DFT results

Q: What does BLYP give for a niobium-on-hafnium substitution (13-fold site) in Hf6CoZn2 (P-62m) (8.33% Nb)?
A: The density of states N(E) averaged over approximately E_F ± 0.4 eV is 1.107 states/eV per atom.

Q: What does HISS give for neutral zirconium on the platinum site in Zr2PtPdCu2In2 (P-4m2) (32-atom cell)?
A: The density of states N(E) averaged over approximately E_F ± 0.4 eV is 0.409 states/eV per atom.

Q: What does HSE06 give for TiMnAl2 (P4/mmm)?
A: The density of states N(E) averaged over approximately E_F ± 0.4 eV is 0.377 states/eV per atom, the spin polarization near the Fermi level is -39.02 % and the maximum local spin moment is 3.866 Bohr magnetons.

Q: What does HSE06 give for Sb substituting for Bi in Ti4MoBi (C2/m) (1 in 6)?
A: The density of states N(E) averaged over approximately E_F ± 0.4 eV is 0.475 states/eV per atom.

Q: What does r²SCAN+D3(BJ) give for Br substituting for S (site 2 of 3) in PtTa2S6 (C2/m) (1 in 18)?
A: The density of states N(E) averaged over approximately E_F ± 0.4 eV is 0.134 states/eV per atom.

Q: What does LDA give for Zr5Ge3N (P63/mcm)?
A: The density of states N(E) averaged over approximately E_F ± 0.4 eV is 0.477 states/eV per atom.

Task: estimate the PBEsol result for a neutral cobalt vacancy defect (site 4 of 4) in TiTaCo4Pt2 (Pmm2) (32-atom cell).
Answer: density of states N(E) averaged over approximately E_F ± 0.4 eV 0.797 states/eV per atom, spin polarization near the Fermi level -42.31 %, total spin moment per cell 8.813 Bohr magnetons and maximum local spin moment 1.104 Bohr magnetons

Q: What does HSE06 give for Ca2AgZn3Sn4 (P-4m2)?
A: The density of states N(E) averaged over approximately E_F ± 0.4 eV is 0.204 states/eV per atom.

Q: What does HSE06+D3(BJ) give for a tellurium-on-tantalum substitution in 2H-TaSe2 (1 in 8) (remark: doubtful: this method may have relaxed the cell to another structure than the given one)?
A: The density of states N(E) averaged over approximately E_F ± 0.4 eV is 0.320 states/eV per atom.

Q: What does r²SCAN give for a neutral oxygen interstitial defect in Ti5Ta2Pd (Fmm2) (32-atom cell)?
A: The density of states N(E) averaged over approximately E_F ± 0.4 eV is 1.165 states/eV per atom.

Q: What does LDA give for Zr2ZnN (Cmcm)?
A: The density of states N(E) averaged over approximately E_F ± 0.4 eV is 0.465 states/eV per atom.

Q: What does PBEsol give for Sr3Ru4Sn4 (I-43m)?
A: The density of states N(E) averaged over approximately E_F ± 0.4 eV is 0.699 states/eV per atom, the Voigt–Reuss–Hill shear modulus is 39.22 GPa, the VRH-averaged elastic modulus E is 103.0 GPa, the elastic tensor component C11 is 135.8 GPa, the elastic tensor component C12 is 70.51 GPa and the elastic tensor component C44 is 44.34 GPa.

Q: What does PBEsol give for Cr7Ge (P4/mmm) (middle pair) (remark: doubtful)?
A: The density of states N(E) averaged over approximately E_F ± 0.4 eV is 0.710 states/eV per atom, the spin polarization near the Fermi level is -8.71 %, the total spin moment per cell is 3.43 Bohr magnetons, the maximum local spin moment is 0.907 Bohr magnetons and the pair interaction energy (negative = attractive) is 0.113 eV.

Q: What does PBEsol give for TiAuAl (Cmcm) (remark: doubtful: the average over energy may be far from the value at the Fermi level itself, and can even change the other way)?
A: The density of states N(E) averaged over approximately E_F ± 0.4 eV is 0.837 states/eV per atom.

Q: What does r²SCAN give for a neutral Sn vacancy (4-fold site) in Ba2Mg4Sn3Ge (P-4m2) (30-atom cell)?
A: The density of states N(E) averaged over approximately E_F ± 0.4 eV is 0.260 states/eV per atom.

Q: What does HSE06 give for Mn5Si3-type Y5Si3?
A: The density of states N(E) averaged over approximately E_F ± 0.4 eV is 0.434 states/eV per atom.